Calculated properties

Mn-on-W substitution at the tetragonal-WSi2(110)/3C-SiC(111) coincidence interface, Si-terminated on the SiC side, 1 solute per 0.71 nm², 4:9 surface unit cell match, twist angle 0.2°, SiC strain -1.7% and -2.5% | r2SCAN (remark: not checked against measurements; an idealized interface, with no sites tried inside the SiC) | E_seg at the most stable segregation site, relative to a substitutional site in bulk WSi2 (negative if bound): -1.08 eV
vapor-phase ligand metathesis of WH2Br3 with SiH4 giving WH3Br2 and SiH3Br | ωB97M-V//ωB97X-D3(BJ) | κ_Eck at 100 °C for the highest-lying TS: 1 | κ_Eck at 200 °C for the highest-lying TS: 1 | κ_Eck at 300 °C for the highest-lying TS: 1 | κ_Eck at 400 °C for the highest-lying TS: 1
O-site vacancy in 5:1 In:Sc amorphous oxide (cation atomic ratio) | r2SCAN (remark: a learned potential made the glass; probably too shallow; leaves out levels buried in the valence band) | inter-site standard deviation of the occupied defect-state Kohn-Sham eigenvalue, charge 0: 0.18 eV
amorphous In-Ga-Zn oxide (In:Ga:Zn = 2:1:3), O atom (bonded to 1 In, 1 Ga and 2 Zn; 2.82 Å from the defect) at an O vacancy holding one H (charge -1; as H on metal; the missing O was bonded to 2 In and 1 Ga; nearest metals Ga at 2.0 Å, In at 2.4 Å, In at 2.4 Å, Zn at 3.1 Å and Ga at 3.1 Å) | LAK on r²SCAN geometries (remark: such values missed their lab check; a learned potential made the glass; it may ionize in a larger cell; metals trap two of the electrons, and in HSE06 such forms are almost never as stable as charge +1; includes a lasting rearrangement of the glass) | nuclear quadrupole coupling constant C_Q of ¹⁷O: -2.27 MHz
amorphous ternary oxide containing indium and zinc in a mole ratio of 5 to 1, O atom (bonded to 4 In at 2.15 to 2.29 Å), undefected host, quenched structure no. 4 | r2SCAN (remark: such values missed their lab check; a learned potential made the glass) | nuclear quadrupole coupling constant C_Q of ¹⁷O: 0.94 MHz | EFG asymmetry parameter η: 0.70
hydrogen-passivated Si(110) surface with one H per outermost Si atom, N atom (in N2, which has no bond to the surface; bonded to N; one of 2 alike) of reacted N2O (split into N2 (with no bond to the surface) and O (on Si)), adsorbed at a surface density of 0.80 × 10¹⁴ per cm² | r²SCAN+rVV10 (remark: other products may be lower) | N-N bond distance: 1.09 Å | height h above the top non-H atom of the adsorbate-free slab: 3.6 Å
adsorbate-free Re(0001) surface, ordered monolayer of the amine C4H11N (R-NH2 → RNH2*, R = butyl) | rev-vdW-DF2 (remark: not checked against measurements; a small difference, which magnifies errors) | incremental reaction energy per added molecule (3.81 → 4.36 nm⁻², negative if exothermic): -0.6 eV | incremental reaction energy per added molecule (4.36 → 5.08 nm⁻², negative if exothermic): -0.9 eV
interstitial O2 in an amorphous In–Ga–Zn oxide with atomic ratio In:Ga:Zn = 5:1:3, at a site beside a void where it rests at charge 0 as a triplet O2 molecule, with O bonded to Zn at 2.18 Å, Zn at 2.28 Å, and O bonded to In at 2.60 Å, Fermi level at the conduction band minimum, against O2 gas | HSE06 (relaxed in HSE06) (remark: a learned potential made the glass; not checked against measurements, and a related check on crystals missed; without dispersion; one site in one model) | charged-state formation energy (q = -1): 0.44 eV | charged-state formation energy (q = -2): 0.13 eV
beta-Ga2O3 in C2/m, complex formed by a F-on-O substitution and a Ga vacancy defect, Ga site with 4 O neighbours at a mean 1.84 Å and O site with 3 Ga neighbours at a mean 1.91 Å, magnetic moment 2 μ_B at q = 0 and 1 μ_B at q = -1 | r2SCAN (remark: such energies were too low in their lab check) | vertical PL energy, conduction band electron captured by the defect at q = 0: 1.51 eV
RuO2 in P42/mnm, interstitial F, other low-energy F site, coordination shell 1 Ru + 6 O, distance to nearest ideal O position 1.47 Å | r²SCAN+rVV10 on rescaled r²SCAN geometries (remark: not checked against measurements; run without spin, though r2SCAN would give the crystal moments) | relative energy E_rel with respect to the site most favoured by r2SCAN (F with 3 Ru and 4 O neighbours, host O pushed off its lattice site, no zero-point correction): 0.16 eV
bare zinc-blende ZnS(110), recoil ejection of S from the surface, momentum imparted along the outward normal to S lying 2.05 Å below the uppermost atom and held to the surface by 4 S-Zn bonds, 1.22 nm² surface cell at 0 K | PBEsol on r²SCAN geometries (remark: not checked against measurements) | ΔE for removal of neutral S to infinity (all atoms frozen): 7.47 eV
formation of C* and O* from CO* on Ir(211) already covered by 9.1 CO per nm², supercell area of 1.09 nm² | optB88-vdW//rev-vdW-DF2 (remark: the same calculation in rev-vdW-DF2 missed its lab check on clean surfaces' barriers) | barrier height from the adsorbed reactant to the transition state: 2.84 eV | Ea,rev (from separately adsorbed products): 1.05 eV | transition-state level on the energy profile, with the gas-phase reactant as zero: 1.25 eV | transition-state energy relative to that on the clean surface, both referenced to the gas phase: 1.47 eV
m-Hf0.5Zr0.5O2 (-111) slab in vacuum (P21/c, 6 cation layers), Hf and Zr in alternate planes, bare, doped with 1 Ta for Hf and 1 N for O per 44 Å² cell, dopants in the outermost cation layer | r²SCAN on r²SCAN+rVV10 geometries (remark: not checked against measurements) | dissolution energy of monoclinic TaON in the host, releasing monoclinic HfO2: 0.028 eV per Ta | doping-induced shift of the dopant-side vacuum level relative to the far-side vacuum level: -0.26 eV
alpha-Al2O3, complex formed by a Hf-on-Al substitution and a La-on-Al substitution, charge 0, spin 1/2, about C3 symmetry, nucleus: O with 3 Al at 1.84 to 1.98 Å and 1 Hf at 2.06 Å, 2.06 Å from the atom with the most spin, mean of 3 alike | r²SCAN on HSE06 geometries | ¹⁷O quadrupole coupling constant: 2.51 MHz | site spin magnetisation (Voronoi-cell integration): 0.031 electrons
a-In–Ga–Zn–O with cation ratio In:Ga:Zn = 1:4:1, O atom (bonded to 2 Ga and 1 Zn; 3.77 Å from the defect) at an O vacancy holding two H (charge +2; as one H on metal and a hydroxyl; the missing O was bonded to 2 Ga and 1 Zn; nearest metals Ga at 1.9 Å, Ga at 2.2 Å, Zn at 2.6 Å, Ga at 3.0 Å and Ga at 3.6 Å) | r2SCAN (remark: such values missed their lab check; a learned potential made the glass) | nuclear quadrupole coupling constant C_Q of ¹⁷O: 5.34 MHz | EFG asymmetry parameter η: 0.36
Sb_W in a-W64B20N16, mean across local environments, one per site | PBEsol on r²SCAN geometries (remark: not checked against measurements; a learned potential made the glass) | substitutional energy with respect to bulk antimony and bulk tungsten: 2.64 eV